Computed values

According to DFT-PBEsol, monoclinic Ge$_3$PbC$_4$ (space group Pm) has an average DOS within approximately ±0.2 eV of the Fermi level of 0.215 states/eV per atom. According to DFT-r2SCAN, MgAuP (space group P4/nmm) has an average DOS within approximately ±0.2 eV of the Fermi level of 0.069 states/eV per atom.